Computed values

| Crystal | Symmetry | Case | Functional | Remark | Result |
|---|---|---|---|---|---|
| tetragonal SnGa2CdAs4 | I-42m | - | r²SCAN | - | theoretical largest E_g near the Fermi energy 0.225 eV; theoretical energy gap between occupied and unoccupied states 0.225 eV |
| trirutile WCr2O6 | - | neutral chromium vacancy, 36-atom host supercell | HSE06 | not the ground state | theoretical largest E_g near the Fermi energy 0.710 eV; theoretical energy gap between occupied and unoccupied states 0.438 eV; net spin magnetization integrated over the cell 18 μB; highest spin magnetic moment among all atomic sites 2.587 μB |
| triclinic Cu4Mg2Si2S2SbTe5 | P1 | middle impurity pair | HSE06 | - | theoretical largest E_g near the Fermi energy 1.189 eV; theoretical energy gap between occupied and unoccupied states 0.000 eV |
| monoclinic ordered CdSe0.5Te0.5 | Cm | - | HSE06 | - | theoretical largest E_g near the Fermi energy 1.138 eV; theoretical energy gap between occupied and unoccupied states 1.138 eV |